Simulation summary

r2SCAN meta-GGA predicts that AuInO₂ (space group R3̄m, rhombohedral) has a formation enthalpy of -1.17 eV per atom.

HSE06 hybrid DFT predicts that K₂ZnSiS₄ (space group Fddd, orthorhombic) has a formation enthalpy of -1.11 eV per atom.

r2SCAN meta-GGA gives HfTaB2 (space group Amm2) a formation enthalpy of -0.83 eV per atom.

r2SCAN meta-GGA predicts that Ti₅B₄C₃ (space group Cmmm, orthorhombic) has a formation enthalpy of -0.86 eV per atom.

DFT (PBEsol) gives MgSi₇C₇ (space group P3m1, trigonal) a formation enthalpy of -0.17 eV per atom.

r²SCAN0 predicts that HoSnF7 (space group P21) has a formation enthalpy of -3.62 eV per atom.

r2SCAN meta-GGA predicts that KTaO₂ (space group P6₃/mmc, hexagonal) has a formation enthalpy of -2.30 eV per atom.

r2SCAN meta-GGA gives CsAlTe₂ (space group C2/c, monoclinic) a formation enthalpy of -1.02 eV per atom.

r2SCAN meta-GGA predicts that LiBaIrF₆ (space group P3̄1c, trigonal) has a formation enthalpy of -2.80 eV per atom.

r²SCAN+rVV10 gives Y6Bi2O7 (space group P-4m2) a formation enthalpy of -3.22 eV per atom.

r2SCAN meta-GGA gives Sc₃HfN₄ (space group C2/m, monoclinic) a formation enthalpy of -2.18 eV per atom.

r²SCAN+U gives Tl2Pb2Cu2GeSiO8 (space group P21) a formation enthalpy of -1.53 eV per atom.